First-principles data

Hf₂TaNb₂C₅ (space group C2/m), applied [100]–[010] shear of +2.25% | PET-OMat-S (machine-learned potential) | energy difference ΔE with respect to the unstrained lattice 4.024 meV/atom | shear stress 4.876 GPa
GaBP2 (space group R3m), -2% biaxial strain in the (0001) plane | r²SCAN | energy difference ΔE with respect to the unstrained lattice 10.55 meV/atom | half-trace of the in-plane stress tensor (compression negative) -5.386 GPa
Hf₂TiS₆ (space group P3̄m1), +1.6% equibiaxial strain in (0001) | PBE+D3(BJ) | energy difference ΔE with respect to the unstrained lattice 5.081 meV/atom | half-trace of the in-plane stress tensor (compression negative) 2.573 GPa
epsilon-dititanium nitride (space group P4₂/mnm), -1.5% strain applied along the [100] axis | GFN1-xTB (tight binding) | energy difference ΔE with respect to the unstrained lattice -80.98 meV/atom | uniaxial stress (tension positive) 7.727 GPa
β-GaAlO3 (space group C2/m), +3.6% biaxial strain in the (010) plane, other dimensions held | RPBE | energy difference ΔE with respect to the unstrained lattice 29.09 meV/atom | half-trace of the in-plane stress tensor (compression negative) 11.19 GPa
VNbO₄ (space group Pc), +0.8% equibiaxial strain in (001) | CHGNet 0.3.0 (machine-learned potential) | energy difference ΔE with respect to the unstrained lattice 0.830 meV/atom | half-trace of the in-plane stress tensor (compression negative) 1.369 GPa
ordered Mg₀.₅Cd₀.₅S₀.₂₅Se₀.₂₅Te₀.₅ (space group Pmm2), +1% equibiaxial strain in (001) | PET-OMat-S (machine-learned potential) | energy difference ΔE with respect to the unstrained lattice 0.799 meV/atom | half-trace of the in-plane stress tensor (compression negative) 0.415 GPa
NiCu₃ (space group Pmmm), -3.6% equibiaxial strain in (001) | MEAM (force field) | energy difference ΔE with respect to the unstrained lattice 27.04 meV/atom | half-trace of the in-plane stress tensor (compression negative) -10.58 GPa
Rb₂NiTe₂ (space group Immm), -1% strain applied along the [010] axis | MACE-MPA-0 (machine-learned potential) | energy difference ΔE with respect to the unstrained lattice 0.263 meV/atom | uniaxial stress (tension positive) -0.240 GPa
ordered Ta₀.₇₅Nb₀.₂₅S₁.₇₅Se₀.₂₅ (space group P3m1), +3% equibiaxial strain in (0001) | PBE+D3(BJ) | energy difference ΔE with respect to the unstrained lattice 24.62 meV/atom | half-trace of the in-plane stress tensor (compression negative) 6.812 GPa
Sn₄Ge₇Si (space group P3m1), applied [0001]–[112̄0] shear of +1.5% | GFN1-xTB (tight binding) | energy difference ΔE with respect to the unstrained lattice 0.331 meV/atom | shear stress 0.266 GPa
Al₃PAs₂ (space group I4̄m2), +3.6% axial strain along [001] at fixed cross-section | GGA-PBE | energy difference ΔE with respect to the unstrained lattice 9.744 meV/atom | uniaxial stress (tension positive) 3.851 GPa
CoPdCu (space group P-3m1), +1.5% biaxial strain in the (0001) plane, other dimensions held | SevenNet-0 (machine-learned potential) | energy difference ΔE with respect to the unstrained lattice 5.831 meV/atom | half-trace of the in-plane stress tensor (compression negative) 4.525 GPa
W₂MoN₃ (space group R3), +1.6% equibiaxial strain in (0001) | PET-MAD-S 1.6 (machine-learned potential) | energy difference ΔE with respect to the unstrained lattice 4.903 meV/atom | half-trace of the in-plane stress tensor (compression negative) 4.623 GPa
SiC (space group Amm2), +3% biaxial strain in the (001) plane | Tersoff (force field) | energy difference ΔE with respect to the unstrained lattice 21.98 meV/atom | half-trace of the in-plane stress tensor (compression negative) 10.64 GPa
Li₂GeMoO₆ (space group R3̄), applied [112̄0]–[11̄00] shear of +4.5% | WC | energy difference ΔE with respect to the unstrained lattice 7.203 meV/atom | shear stress 5.335 GPa
Co₅Pd₃ (space group C2/m), -3% strain applied along the [010] axis | PET-OMat-S (machine-learned potential) | energy difference ΔE with respect to the unstrained lattice 9.326 meV/atom | uniaxial stress (tension positive) -8.311 GPa
TiMoSi4 (space group F222), +4.5% uniaxial strain along [001], other dimensions held | PET-OMat-S (machine-learned potential) | energy difference ΔE with respect to the unstrained lattice 31.88 meV/atom | uniaxial stress (tension positive) 15.29 GPa
ordered Cd₀.₂Zn₀.₈S (space group R3m), -2.4% equibiaxial strain in (101̄0) | Stillinger-Weber (force field) | energy difference ΔE with respect to the unstrained lattice 10.35 meV/atom | half-trace of the in-plane stress tensor (compression negative) -3.519 GPa
niobium tetrabromide (space group C2/m), +3% equibiaxial strain in (100) | r²SCAN+D3(BJ) | energy difference ΔE with respect to the unstrained lattice 6.613 meV/atom | half-trace of the in-plane stress tensor (compression negative) 1.221 GPa
vanadium disulfide, sheet, uniaxial Δa/a0 = +1.5%, with a the shortest lattice vector | PET-OMat-S (machine-learned potential) | energy difference ΔE with respect to the unstrained lattice 1.565 meV/atom | uniaxial stress as force per unit width (positive for tension) 1.115 N/m
ordered HgS₀.₅Te₀.₂₅Se₀.₂₅ (space group P4̄m2), +3.6% equibiaxial strain in (110) | CHGNet 0.3.0 (machine-learned potential) | energy difference ΔE with respect to the unstrained lattice 3.735 meV/atom | half-trace of the in-plane stress tensor (compression negative) 0.573 GPa
orthorhombic tridymite (silicon dioxide) (space group C222₁), +1.5% strain applied along the [010] axis | non-SCC DFTB (tight binding) | energy difference ΔE with respect to the unstrained lattice 0.763 meV/atom | uniaxial stress (tension positive) 1.220 GPa
ordered Ba₀.₅Sr₀.₅TiO₃ (space group Fm3̄m), -3% strain applied along the [111] axis | PET-OMat-S (machine-learned potential) | energy difference ΔE with respect to the unstrained lattice 10.37 meV/atom | uniaxial stress (tension positive) -8.838 GPa